Calculated properties

[GGA-PBEsol] Ag3InSn2 (Cmcm), (010) surface, 4.3 Å film: surface energy = 0.78 J/m²
[GGA-PBEsol] MgLi3 (Pm-3m, no. 221), point defect Pb_Li, 1 in 24: mean distance from the doped site to its 12 nearest neighbours = 3.038 Å, change in volume per atom = -0.499 %
[r2SCAN+SOC] NiAs-type AlAs (P63/mmc): density of states within about 0.4 eV of the Fermi level = 0.194 states/eV per atom
[optPBE-vdW] Pd2ZnIn2 (P4/mbm): density of states within about 0.2 eV of the Fermi level = 0.252 states/eV per atom
[SCAN] LaYPd4Al2 (P-6m2, no. 187), point defect Cd_Al, 1 in 8: density of states within about 0.4 eV of the Fermi level = 0.511 states/eV per atom
[r2SCAN+SOC] NbMoSi (Pnma, no. 62), neutral point defect V_Si, 24-atom cell: density of states within about 0.4 eV of the Fermi level = 0.627 states/eV per atom
[BEEF-vdW] V2Pt2S3Se5 (P1, no. 1), point defect Cr_V (next to 3 S and 3 Se), 1 in 4: theoretical gap between filled and empty levels = 0.000 eV
[GGA-PBEsol] LaLuO3 (P3m1), (11-20) surface, 3.7 Å film: ionization energy = 4.54 eV
[r²SCAN] LaPdAuAg (R3m): density of states within about 0.4 eV of the Fermi level = 0.388 states/eV per atom
[MS-PBEl] L12 TiRh3(111), 13.2 Å film (remark: doubtful: it includes the strain energy of another functional's geometry): surface energy = 2.37 J/m²
[r²SCAN] Ti2InN MAX phase, point defect Hf_In, 12.5% Hf: density of states within about 0.4 eV of the Fermi level = 0.561 states/eV per atom
[rVV10] Sn2PtSe6 (P-31m, no. 162), point defect P_Se, 1 in 18 (remark: doubtful): net spin moment of the cell = 0.168 μB, largest spin moment on one atom = 0.026 μB
[GFN1-xTB (tight binding)] Si6CGe5 (C2, no. 5): volume = 20.5 Å³ per atom
[MS-B86bl] TiPdNiAu (I-4m2, no. 119) (remark: doubtful: it includes the strain energy of another functional's geometry): formation energy = -0.53 eV per atom
[HSEsol] Hf2AlN MAX phase (P63/mmc), (11-20) surface, 7.9 Å film: theoretical band gap = 0.00 eV
[r²SCAN] IrCo2AgAl4(11-20) (R-3m, no. 166), 4.2 Å film: work function = 4.71 eV